Calculated properties

| compound | space group | system | theory | remark | result |
|---|---|---|---|---|---|
| interstitial hydrogen in amorphous indium hafnium zinc oxide (In:Hf:Zn = 3:1:2) | - | number of atoms: 145, sample index: 1 | HSE06 + transition-state theory with r²SCAN prefactors | a learned potential made the glass; the activation energy is too high, to judge by measurements on In-Ga-Zn oxides | log10 of the defect's diffusivity in cm²/s (at 100 °C, Fermi level at the conduction band minimum, with trapping at charge -1) -17.0; log10 of the defect's diffusivity in cm²/s (at 200 °C, Fermi level at the conduction band minimum, with trapping at charge -1) -13.8; log10 of the defect's diffusivity in cm²/s (at 300 °C, Fermi level at the conduction band minimum, with trapping at charge -1) -11.7; log10 of the defect's diffusivity in cm²/s (at 400 °C, Fermi level at the conduction band minimum, with trapping at charge -1) -10.3 |
| gas-phase reaction CH3CH2NH2 → C2H5 + NH2 | - | - | a collision-limit estimate on ωB97M(2)//PBE0-D3(BJ) with Lindemann falloff | not checked against measurements | log10 of an upper bound on the rate constant in s⁻¹ (300 °C, in 100 Pa of N2) -13.8 |
| c-indium sesquioxide | - | point defect Tc_In, In sublattice position coordinated by 6 O atoms, mean separation 2.18 Å, total spin magnetization 2 μB (charge state +2), 3 μB (charge state +1), metastable state of the +2 defect | DD-r²SCAN | such barriers missed their lab check, and real ones can be far lower | classical capture barrier from the configuration-coordinate curves (electron capture at charge +2) 0.51 eV; Marcus capture barrier (electron capture at charge +2) 0.57 eV |
| gaseous Mn(MeCp)(CO)3 | - | name: tricarbonyl(methylcyclopentadienyl)manganese | G0W0@ωB97X-D3(BJ)//ωB97X-D3(BJ) | not checked against measurements | binding energy of occupied level 19 (counted from the highest, with levels of like energy grouped) 21.9 eV; binding energy of occupied level 20 (counted from the highest, with levels of like energy grouped) 22.9 eV; binding energy of occupied level 21 (counted from the highest, with levels of like energy grouped) 24.4 eV; binding energy of occupied level 22 (counted from the highest, with levels of like energy grouped) 27.6 eV; binding energy of occupied level 23 (counted from the highest, with levels of like energy grouped) 34.1 eV |
| hydroxylated m-ZrO₂(1̄11) at a bridging OH coverage of 4.5 nm⁻² | - | surface O atom (bonded to Zr, and to Zr of the adsorbate; accepting an H bond from O; 0.3 Å above the adsorbate-free surface's top heavy atom) beside the adsorbed product of the step O-Zr(C5H5)(NMe2)2* → O-Zr(C5H5)(NMeCH2)* + HNMe2 (earlier: ZrCp(NMe2)3 binds at O-H and loses NMe2 as HNMe2), surface coverage 0.75 nm⁻² | r²SCAN+rVV10 | the product may have lower forms | bond length O-Zr 2.00 Å; bond length O-Zr (to the adsorbate) 1.98 Å; hydrogen-bond length from H to its acceptor (accepted from O) 1.95 Å |
| the reaction HCOOH* → CHOH* + O* on Ru(0001) precovered with 1.3 dmpd per nm² | - | 1.59 nm² cell, dmpd: 2,4-dimethylpentadienyl | harmonic transition-state theory on rev-vdW-DF2 | this method missed its lab check on clean surfaces' barriers; any barrier to entering the layer is left out | log10 of the reaction probability per collision from the gas (300 °C, if the layer doesn't block it) -3.2 |
| AlSc | Pm3̄m | S bound to the Sc vacancy | PBEsol on rescaled r²SCAN geometries | not checked against measurements | log10 of the vacancies per host atom needed to trap half of the S (100 °C) -12.8; log10 of the vacancies per host atom needed to trap half of the S (400 °C) -7.7; log10 of the vacancies per host atom needed to trap half of the S (800 °C) -5.4 |
| near-interface N–H complex (N on the Si site) in Si₄O₅N₂/Si(001) | - | distance from interface 1 into the Si: 2.1 Å | r2SCAN | one site in one model; one charge is only metastable; the passivant doesn't stay bonded at the defect; the defect moves or rebonds away from this site; includes a wider rearrangement of the stack; its rebonding leaves an atom further out short of a bond; its depth differs with its charge; the same calculation in HSE06 missed its lab check | transition level above valence band of Si (0/-1) 2.24 eV |
| NiCl on the Al-precovered (12.8 atoms nm⁻²), Al/Ni-terminated NiAl(110) surface | - | cell cross-section 0.94 nm^2 | RPBE//rev-vdW-DF2 | the same calculation in rev-vdW-DF2 missed its lab check on clean surfaces | formation energy (against Ni(s), HCl(g) and H2(g)) -1.47 eV; change in adsorption energy from the clean surface (positive if weaker) -1.25 eV |
| amorphous oxide with a metal composition of In:Ga:Zn = 2:1:3 | - | Ga atom (bonded to 5 O at 1.91 to 2.10 Å), quenched sample no. 5, free of defects | HSE06 on r²SCAN geometries | such values missed their lab check; a learned potential made the glass | quadrupole coupling C_Q of ⁷¹Ga 13.8 MHz |
| 4H-carborundum | P6₃mc | (Cl_C + B_Si) complex, 4H polytype, charge -1, spin 1/2, on the hexagonal site of C and the quasi-cubic site of Si, about C1 symmetry, nucleus: C with 4 Si at 1.83 to 1.89 Å, 1.83 Å from the atom with the most spin | HSE06 | - | principal ¹³C hyperfine value (smallest in size) 30.6 MHz; principal ¹³C hyperfine value (middle in size) 31.1 MHz; principal ¹³C hyperfine value (largest in size) 36.8 MHz; core-polarization part of the isotropic ¹³C hyperfine coupling -0.21 MHz |
| cubic scandium(III) oxide | - | point defect Arᵢ | r2SCAN | the guest may have taken a host atom's site | distance from the Ar atom to its nearest neighbour, Sc (charge +2) 2.43 Å |